DFT results

V3P (Pm-3n) by PET-MAD-S 1.6 (machine-learned potential) -> volume 12.1 A^3/atom
Ra2PdO3 (Immm) by HISS -> theoretical VBM–CBM gap 2.44 eV
V-Ni-Pd compound V8NiPd (No. 65) by PBEsol -> DOS near E_F (about ±0.4 eV) 1.288 states/eV per atom, Hill shear modulus 34.19 GPa, isotropic Young's modulus in the Voigt–Reuss–Hill (VRH) scheme 97.20 GPa, max. Γ phonon freq. (computed cell) 311.2 1/cm, Poisson's ratio ν_H in the Hill approximation 0.421, isotropic aggregate V_P 5.847 km s⁻¹
Ca-Ag-Cd compound Ca2AgCd (No. 123) by r2SCAN -> ab-plane electron-phonon resistivity at 300 K 11.62 μΩ·cm, phonon-limited electrical resistivity ρ_c at 300 K 12.77 μΩ·cm, total EPC strength λ 0.367, mean free path of electrons at 300 K 8.855 nm